First-principles data

Crystal, System, Theory, Remark, "Stable defect charge at E_F − E_V = 0, with E_V that of Al0.25Ga0.75N [e]", Lowest-energy charge state with the Fermi level at the Al0.25Ga0.75N CBM [e]
N DB with two Si back bonds near the Si3N4/Al0.25Ga0.75N interfaces on the polar faces, "5.4 Å on the a-Si3N4 side of interface 1, Al0.25Ga0.75N(0001) metal face", r2SCAN, one site in one model; shallow levels aren't counted, 1, -1
N on O's site near the interface of SiO2 on the polar faces of Al0.25Ga0.75N, "5.6 Å into the amorphous SiO2 from interface 1, the metal face, (0001), of Al0.25Ga0.75N against SiO2, at a site bonded to 2 Si", TASK, one site in one model; shallow levels aren't counted, 1, -1